{"compound": "corundum-type indium oxide", "method": "r2SCAN+D4", "theoretical bandgap energy [eV]": 1.77, "measured": "optical gap 3.7 eV (corundum (α))"}
{"compound": "zinc-blende GaN", "space_group": "F-43m", "system": "at 4.5 GPa", "method": "GW (G0W0 from PBE)", "theoretical bandgap energy [eV]": 2.65, "measured": "GaN (zincblende, F-43m) at ambient pressure: band gap 3.24 eV (300 K, direct)"}
{"compound": "elpasolite InKCs₂F₆", "space_group": "Fm3̄m, no. 225", "system": "sheared by +1.5% between the [110] and [001] axes", "method": "DFT (LDA)", "remark": "doubtful: the k-points may have missed a band edge, or a crossing of bands", "theoretical bandgap energy [eV]": 5.72}
{"compound": "InB₂N₃", "space_group": "R32, no. 155", "method": "DFT-r2SCAN", "theoretical bandgap energy [eV]": 0.00}